r²SCAN predicts that ScNi3 [Pmc21] has a ρ of 7.18 g/cm^3, an energy relative to competing phases of 35 meV per atom, a cohesion energy of 4.86 eV per atom and a DOS at EF of 0.85 per eV per atom.
r2SCAN+rVV10 predicts that tetragonal TiSiS [P4/nmm, No. 129] has a ρ of 4.05 g/cm^3, an energy relative to competing phases of 24 meV per atom, a cohesion energy of 5.38 eV per atom and a DOS at EF of 0.22 per eV per atom.
r²SCAN gives rhombohedral CoInGa2B4O12 [R-3, No. 148] a ρ of 5.15 g/cm^3, an energy relative to competing phases of 24 meV per atom and a cohesion energy of 5.79 eV per atom.
r²SCAN gives Mn2Ni3Si [P63/mmc] a ρ of 7.29 g/cm^3, an energy relative to competing phases of 4 meV per atom, a cohesion energy of 4.62 eV per atom and a DOS at EF of 0.55 per eV per atom.